We ran PET-MAD-S 1.6 (machine-learned potential) on orthorhombic Al3Cu2Ir in Cmmm and found that its formation energy is -0.51 eV/atom.

We ran PBE+D3(BJ) on orthorhombic ordered W0.5Mo0.5S2 in Pmmn and found that its formation energy is -0.98 eV/atom.

When tetragonal Al4Ba in I4/mmm is calculated with PBEsol+D3(BJ) (remark: doubtful: it includes the strain energy of another functional's geometry), the formation energy is -0.23 eV/atom. Experimentally, it has a formation enthalpy of -28 kcal/mol (298 K).

We ran WC on trigonal CuInSSe in P3m1 (remark: doubtful: it includes the strain energy of another functional's geometry) and found that its formation energy is -0.34 eV/atom.

We ran DFT-PBEsol on Hf4Zr4SiCN6 in P2/m (remark: doubtful: it includes the strain energy of another functional's geometry) and found that its formation energy is -1.70 eV/atom.

We ran DFT (r2SCAN) on BiSbSTe2 in Cm and found that its formation energy is -0.24 eV/atom.

We ran rev-vdW-DF2 on hexagonal Pt2Si3 in P6_3/mmc (remark: doubtful: it includes the strain energy of another functional's geometry) and found that its formation energy is -0.49 eV/atom.

We ran DFT-PBE on orthorhombic-I HfO2 in Pbca (remark: doubtful: it includes the strain energy of another functional's geometry) and found that its formation energy is -3.61 eV/atom. Experimentally, HfO2 (phase not stated) has a formation enthalpy of -266 kcal/mol (298 K).

When rhombohedral Ca2Ir3O8 in R-3m is calculated with DFT-PBE (remark: doubtful: it includes the strain energy of another functional's geometry), the formation energy is -1.54 eV/atom.

When tetragonal ordered Sn0.5Si2.5C in P-42m is calculated with DFT-PBEsol, the formation energy is 0.36 eV/atom.

We ran MACE-MPA-0 (machine-learned potential) on orthorhombic ordered AlTa0.25Nb0.75O4 in Immm and found that its formation energy is -2.91 eV/atom.

We ran r²SCAN+rVV10 on Ti2NbN3 in I4/mmm (remark: doubtful: it includes the strain energy of another functional's geometry) and found that its formation energy is -1.78 eV/atom.

We ran PBE+D3(BJ) on wurtzite CdS in P63mc (remark: doubtful: it includes the strain energy of another functional's geometry) and found that its formation energy is -0.68 eV/atom. Experimentally, it has a formation enthalpy of -161.9 kJ/mol, or -0.839 eV/atom (greenockite, 298.15 K).

We ran WC on monoclinic Pb6S2Se3Te in Cm (remark: doubtful: it includes the strain energy of another functional's geometry) and found that its formation energy is -0.44 eV/atom.

When cubic GaMn6N2Zn in Fm-3m is calculated with DFT (LDA), the formation energy is -0.44 eV/atom.

When rhombohedral ordered CdS0.5Se0.25Te0.25 in R3m is calculated with DFT-PBEsol, the formation energy is -0.51 eV/atom.